Simulation summary

According to PBEsol on r2SCAN+rVV10 geometries, a substrate-free Hf₀.₅Zr₀.₅O₂ film with a thickness of 6 cation layers, cut parallel to the (001) plane of the polar Pca21 crystal (polar axis c, Hf and Zr in alternate planes, 1×2 cell, with 2 × (OH⁻ added on the positive face and H⁺ added on the negative face), doped with 1 N for O and 1 F for O per 53 Å² cell, dopants in the outermost cation layer at the polarization's positive face) (remark: not checked against measurements; includes a lasting rearrangement of the host; sensitive to the arrangement of H) has a vacuum-level offset of the doped film minus that of the undoped film (positively polarized surface relative to negatively polarized surface) of -0.51 eV.
According to DD-RSH-CAM, interstitial Pt in zinc-blende CdTe (space group F-43m) (remark: a lower state may be missing; this method missed its lab check on levels) has an E_ZPL (electron capture, initial charge +1) of 1.43 eV, an E_rel (e⁻ capture at q = +1) of 0.22 eV, an average phonon energy for electron capture in charge state +1 of 16 meV, a lower bound to the Huang-Rhys S factor for electron capture at a centre in charge state +1 of 14.2, a configuration-coordinate crossing-point barrier for electron capture by the +1 charge state of 1.66 eV and a peak photon energy emitted if electron capture by the +1 charge state is radiative of 1.21 eV.
At the RPBE level, a 4-atom rhenium nucleus on the clean NiAl(110) surface (unreacted adsorbed state) (remark: the same calculation in r2SCAN+rVV10 missed its lab check) shows a ΔE(upright or heaped − flat-lying) of 1.42 eV.
According to PBEsol on HSE06 geometries, the Ta_Hf-N_O complex in monoclinic HfO₂ (space group P2₁/c, No. 14) (charge -1, spin 1/2, on the O site with 4 Hf at a mean 2.20 Å, about C1 symmetry, nucleus: O with 2 Hf at 2.01 to 2.14 Å and 1 Ta at 2.05 Å, 2.05 Å from the atom with the most spin) has an isotropic ¹⁷O HFCC of 3.82 MHz, a ¹⁷O dipolar hyperfine coupling T (A∥ = a_iso + 2T) of -3.42 MHz, a ¹⁷O nuclear quadrupole coupling e²Qq/h of -1.63 MHz and an atomic spin population (Voronoi partitioning) of 0.044 electrons.
At the r2SCAN level, an O atom (bonded to 1 In, 2 Ga and 1 Zn; 2.92 Å from the defect) at an O vacancy holding two H (charge +2; as one H on metal and a hydroxyl; the missing O was bonded to 1 In, 1 Ga and 1 Zn; nearest metals Zn at 1.9 Å, Ga at 2.1 Å, In at 2.9 Å, Ga at 3.3 Å and Ga at 3.3 Å) in a-In–Ga–Zn–O with cation ratio In:Ga:Zn = 1:2:1 (remark: not checked against measurements; a learned potential made the glass; without the cell's charged background, about 0.2 eV higher per unit of positive charge; with the core hole its sign may differ) shows a ΔEB(O 1s, initial state) with respect to the pristine-film O average of 0.18 eV and an O 1s binding energy shift in the initial-state approximation, relative to the same atom without the defect of -0.10 eV.
At the r2SCAN+rVV10 level, Fe adatom on free-standing 1L 1H-WSe₂ with one top-face Se atom exchanged for O (remark: not checked against measurements; assumes that the spin changes freely) shows a crossing barrier from the upper face to the lower face, with the landed adatom as initial state of 1.40 eV and a through-sheet diffusion barrier from below, starting at the landing site of 1.14 eV.
At the harmonic transition-state theory on optB88-vdW//rev-vdW-DF2 level, adsorbed BH₃ → adsorbed BH₂ + adsorbed H on Rh(111) bearing 2.5 Me-amd ligands per nm² (1.57 nm² cell, Me-amd: N,N'-dimethylacetamidinate) (remark: the same calculation in rev-vdW-DF2 missed its lab check on clean surfaces' barriers) shows a log10(kf/s⁻¹) at 200 °C of 12.5, a log10(kf/s⁻¹) at 300 °C of 12.7, a log10(kf/s⁻¹) at 400 °C of 12.9 and a common logarithm of the rate constant of the back reaction in s⁻¹ per site, at 300 °C and unit coverages of 10.8.
At the r2SCAN+rVV10 level, the reaction NH3(g) → NH2* + H* (dissociative adsorption; NH2 goes to the In adatom and H to the N rest atom) at an adatom and the nearest rest atom (bare In and bare N) on InN(0001̄)-(2×2)-In_ad, clean surface (surface supercell of 1.30 nm²) (remark: this method missed its lab check on barriers) shows a barrier height referenced to the adsorbed state of 0.15 eV, a saddle-point energy relative to the separated reactants of -1.02 eV and a reverse activation barrier Ea(rev) of 1.43 eV.